DFT results

| Crystal | Symmetry | System | Method | Remark | Result |
|---|---|---|---|---|---|
| InGaSe3 | Cc | - | r²SCAN | - | mean high-frequency relative permittivity 6.915; n_∞ (orientational average) 2.630 |
| lanthanum gallate | P6_3/mmc | - | GAM | - | mean high-frequency relative permittivity 4.361; n_∞ (orientational average) 2.088; birefringence n_∥ − n_⊥ relative to the optic axis -0.013 |
| Ba4Li3AgAs4 | Imm2 | - | PBEsol | doubtful | mean high-frequency relative permittivity 10.54; n_∞ (orientational average) 3.246 |
| CsBe4P3 | P4/mmm | - | r²SCAN | doubtful | mean high-frequency relative permittivity 7.345; n_∞ (orientational average) 2.710 |
| Rb2PdAsP | P2_1/m | (001)-plane biaxial strain: +1.2% | PBEsol | doubtful | mean high-frequency relative permittivity 7.479; n_∞ (orientational average) 2.735 |
| ordered K0.5Na0.5SbO2 | C2 | - | PBEsol | - | mean high-frequency relative permittivity 3.945; n_∞ (orientational average) 1.986 |
| ordered Mg0.125Zn0.875O | P3m1 | (0001)-plane biaxial strain: -3% | PBEsol | doubtful | mean high-frequency relative permittivity 4.774; n_∞ (orientational average) 2.185 |
| Sr4SnTe5 | I4/mmm | - | r²SCAN | doubtful | mean high-frequency relative permittivity 9.030; n_∞ (orientational average) 3.005 |